AlN(0001) with 75% of the surface Al atoms bearing NH2 and 25% bearing NH3, reaction N-H* + MoCl5 → N-MoCl4* + HCl, in-plane cell area 1.00 nm², pressure of the gas 10 Pa by transition-state theory on optB88-vdW//r²SCAN+rVV10 (remark: r2SCAN+rVV10 missed its lab check on sticking probabilities; a lower path may exist; a proton moves first, over the path's highest saddle; other bonds change too; the polar slab has an unscreened field) → base-10 logarithm of the reverse rate coefficient in s⁻¹ at 250 °C -2.8, log10 of the reaction probability per surface collision at 250 °C -2.9
the third intermediate in the aqueous cleavage of the Si-O bond of SiF3-OB(OH)2 (a cluster model of borosilicate glass) by HF, 3 further explicit waters, etchant at 1 mol/L, associative path; at this point: adduct by B3LYP-D4/C-PCM → Si–O_LG distance (LG: leaving group) 1.923 Å
gas-phase dissociative ionization e⁻ + (SiMe2OMe)2O → CH3OSi(CH3)2OSi(CH3)2OCH2 + H⁺ + 2 e⁻, parent molecule: 1,3-dimethoxytetramethyldisiloxane by PBE0-D3(BJ)//ωB97X-D3(BJ) (remark: not checked against measurements) → thermochemical threshold at 0 K 17.54 eV
CsCl-type RhAl(110) / 4 atomic planes of bcc Ta(110) / CsCl-type RhAl(110) junction, layers given from bottom to top, coincidence supercell of 4:6:4 surface cells, strain ≤ 2.7%, close-packed directions rotated by 16° then 16° from one crystal to the next by PBEsol (remark: the same calculation in r2SCAN missed its lab check; an idealized interface) → W_ad of the Ta/upper RhAl interface 4.11 J/m²
diamond cubic Si, complex of a substitutional C atom and a C interstitial, most favourable atomic arrangement for each defect charge by DD-r²SCAN (remark: the spin is unsure) → defect relaxation volume for q = 0 -6.7 Å³, min. slope of formation energy vs. (001) biaxial tensile strain across orientational variants of the defect, charge 0 -35 meV/%, (dE_f/dε_∥)_max over orientations, (001) biaxial strain, tension positive, q = 0 227 meV/%, strain sensitivity of the defect formation energy under [110] uniaxial tensile stress, signed minimum over orientations (q = 0) -17 meV/%, strain derivative of the defect formation energy for uniaxial stress along [110] (tensile strain positive), charge state 0, maximum over defect orientations 106 meV/%
Au (Fm-3m), As substituting for Au at the (111) coherent twin boundary, bulk site taken as the zero of energy by PBEsol on rescaled r²SCAN geometries (VASP) (remark: not checked against measurements) → segregation energy in a hexagonally stacked layer 0.0 Å from the fault centre -0.050 eV, E_seg (cubic stacking, 2.4 Å from the fault midplane) -0.046 eV
hcp Ru(0001) / C11b Re2Al(103) junction, bottom → top, 18:6 surface cells, ε_max = 2.8%, close-packed rows ∥ by r2SCAN (remark: an idealized interface; a lower structure may exist) → bottom Ru net Bader charge per unit interface area -3.4 e/nm², upper-Re2Al net Bader charge per unit area 3.4 e/nm²
LiAg2Ge (Fm-3m), relaxed using the r2SCAN functional by r²SCAN + SOC + Boltzmann transport with a constant mean free path (remark: the same calculation in r2SCAN missed its lab check) → 1/(e·abs(mean R_H)) at 295 K 2.98 ×10²² cm⁻³, μ_H/λ at 295 K (mean free path λ in nm) 1.77 cm²/Vs
HfO2 + 6.25 at.% Si (cation basis), orthorhombic Pbca, antipolar, Hf30Si2O64 SQS supercell, one configuration, matched to the polar phase's (001) plane at +3% biaxial strain, own lowest-energy orientation by r2SCAN (remark: not checked against measurements) → energy with respect to the monoclinic-phase film 143.5 meV per formula unit
bond scission in HCN* giving CH* + N* on Si-terminated tetragonal MoSi2(112) after adsorption of an additional 16.9 Si atoms nm⁻², 1.24 nm² surface supercell by r²SCAN+rVV10//rev-vdW-DF2 (remark: the same calculation in rev-vdW-DF2 missed its lab check on clean surfaces' barriers; the surface itself rearranges; the layer rearranges into a lower form than its reference; the layer has a lower arrangement that the search missed; the barrier may be too high, as the path starts above the reactants' lowest state; counts from the reactant's rearranged layer; the top may be too high, as its layer is in a higher form than the reactant's) → E_TS − E_IS, with the adsorbed reactant as initial state 1.30 eV, E_a,rev (from separately adsorbed products) 1.75 eV
monoclinic HfO2, complex of Sn substituting for Hf and an O vacancy, 3-fold Hf-coordinated O site, mean distance 2.08 Å, total magnetic moment 0 μB for q = +2 and 1 μB for q = +1, metastable configuration for q = +2 by r2SCAN (remark: one charge is never the lowest (negative U); such values missed their lab check) → lattice relaxation energy in charge state +2, starting from the relaxed structure of charge state +1 1.37 eV, Huang-Rhys parameter for charge state +2, from the relaxed geometry of charge state +1 45, effective vibrational energy ħΩ of the charge +2 state along the +2/+1 configuration coordinate 26 meV, lattice relaxation energy in charge state +1, starting from the relaxed structure of charge state +2 1.37 eV, Huang-Rhys parameter for charge state +1, from the relaxed geometry of charge state +2 45, effective vibrational energy ħΩ of the charge +1 state along the +2/+1 configuration coordinate 26 meV
perovskite SrTiO3 with 1 Hf for Ti in 4 formula units, (001) film clamped to the lattice of SrMoO3, space group P1 by LDA (remark: not checked against measurements; for one orientation of the dopants) → strain energy relative to the unstrained cell 8.0 meV per formula unit, mean biaxial stress (negative if compressive) 2.0 GPa, biaxial strain (positive = tensile) 0.41 %